Calculated properties

PrZr3F15 (#160) by DFT-r2SCAN → D_calc 4.26 g cm⁻³, decomposition energy (negative if stable) 16 meV per atom
perovskite BaZrS3 by DFT-r2SCAN → D_calc 4.29 g cm⁻³, decomposition energy (negative if stable) -26 meV per atom, cohesive energy of the solid 5.46 eV per atom
MgBeSi (P63/mmc) by DFT-r2SCAN → calculated E_g 0.00 eV
Li2Mg4Hf9N14 (#12) by r²SCAN+rVV10 → calculated E_g 0.00 eV
RbClO3 (#160) by DFT-r2SCAN → D_calc 3.24 g cm⁻³, decomposition energy (negative if stable) 97 meV per atom, cohesive energy of the solid 2.92 eV per atom [measured: density 3.19 g/cm³ (298 K)]
YAl2B2 (I4/mmm) by DFT-r2SCAN → volume per atom 13.2 Å³ per atom
MgHf (P4/nmm) by phonons alone in r²SCAN, at 300 K → mean free path of conduction electrons at 300 K with the r2SCAN meta-GGA 16.4 nm
K3ReO2(CN)4 (P-1) by r²SCAN+rVV10 → net magnetization 0.00 μB/atom